Computed values

C₁₄H₁₅N₃ [Cc, monoclinic] by r2SCAN+rVV10 => carbon 2p occupation number per atom 2.8, occupied C 2p band center relative to the valence band maximum -5.00 eV, hydrogen 1s occupation number per atom 0.7, occupied H 1s band center relative to the valence band maximum -6.03 eV, nitrogen 2p occupation number per atom 3.7, occupied N 2p band center relative to the valence band maximum -4.90 eV
TiVW [P4/nmm, tetragonal] by r²SCAN => cell volume per atom 15 Å^3/atom